{"compound": "thermal ALD of TiSi on Si-terminated TiSi(210) (axes b < c < a) from TiCpCl3, then SiH2Cl2", "system": "doses: 10 Pa for 2 s then 100 Pa for 10 s, with 5 s purges", "method": "a mean-field microkinetic model on rev-vdW-DF2 (worse than guessing on published processes)", "remark": "this model missed its lab check; the model has no sink for the precursor's carbon, so any that stays limits growth; some by-products' volatility is assumed; no growth of TiSi; that may be false, as this functional puts deposition too far uphill", "net Si growth per cycle (100 °C) [atoms/nm²]": 0.00, "net Ti growth per cycle (100 °C) [atoms/nm²]": 0.00}
{"compound": "thermal ALD of TiSi2 films on a (021)-oriented, Si-terminated C49-TiSi2 substrate (axes a < c < b) by successive exposures to TiF4 and SiH2Cl2", "system": "doses: 10 Pa for 2 s then 100 Pa for 10 s, with 5 s purges", "method": "a mean-field microkinetic model on optB88-vdW//rev-vdW-DF2 (worse than guessing on published processes)", "remark": "this model missed its lab check; some by-products' volatility is assumed; saturation is unsure, as dense layers rebuild the surface; no growth of TiSi2; that may be false, as this functional puts deposition too far uphill; the amount may depend on the film's assumed reach", "net Si growth per cycle (400 °C) [atoms/nm²]": -0.21, "net Ti growth per cycle (400 °C) [atoms/nm²]": -0.10}